First-principles data

1. Sr₂Cu₂CoO₂Se₂ (I4/mmm): HSE06 calculated band gap 2.32 eV
2. L12 scandium trialuminide (Pm3̄m): r2SCAN product of λ and the phonons' mean square energy in r2SCAN, with any correction for spin-orbit coupling 206 meV², logarithmic mean energy of the phonons that couple in r2SCAN, with any correction for spin-orbit coupling 29.6 meV
3. HfTiSb (I4/mmm): Meep, on r2SCAN wire-grid extinction ratio at 365 nm 26.1 dB, wire-grid transmittance at 365 nm 65 %
4. ordered GeSe₀.₈₇₅S₀.₁₂₅ (P1̄): DD-r2SCANH with spin-orbit coupling calculated band gap 1.42 eV
5. BiS₂ (bismuth disulfide) (C2/m): Boltzmann equation in r2SCAN+D4 share of the lattice thermal conductivity that is tunnelling between modes at 300 K by the Boltzmann equation in r2SCAN 11.83 %, mean lattice thermal conductivity at 300 K by the Boltzmann equation in r2SCAN 1.67 W/(m K), mean width of the phonons, as a share of their frequency, in r2SCAN with dispersion forces at 300 K 4.3 %, lattice thermal conductivity in r2SCAN with dispersion forces at 300 K in the worst direction 0.67 W/(m K), ratio of the best direction's lattice thermal conductivity to the worst's at 300 K by the Boltzmann equation in r2SCAN 3.92
6. CuAuS (Cmme): HSE06 net magnetic moment 0.00 μB/atom
7. CoGa4Al (I4/mcm): r2SCAN formation energy -0.14 eV/atom
8. Al2SbP (I-42d): HSE06+D3 volume 23.6 Å³/atom
9. RhV2Se4 (C2/m): HSE06 calculated band gap 0.00 eV
10. orthorhombic CaHfO3 (Pnma): r2SCAN with the gap of HSE06, with independent particles film's extinction coefficient k at 365 nm 0.00, film's refractive index n at 365 nm 2.04
11. half-Heusler LuNiSb (F4̄3m): HSE06 calculated band gap 0.34 eV
12. ordered MgTe₀.₂₅Se₀.₅S₀.₂₅(103) (I4̄2m): r2SCAN surface energy 0.63 J/m2
13. Tl2CdGeS4 (I-42m): HSE06 volume 25.6 Å³/atom
14. Li₂Si₂O₅ (lithium disilicate) (Ccc2): HSE06 formation energy -2.74 eV/atom; vs measured: formation enthalpy = -602.5 kcal/mol (298 K, crystalline, from the elements)
15. YSe3 (Cmcm): rev-vdW-DF2 net magnetic moment 0.00 μB/atom
16. MgInAlS₄ (I4̄): MPB, on r2SCAN+rVV10 with the gap of HSE06 least pitch of two waveguides at 1550 nm 2126 nm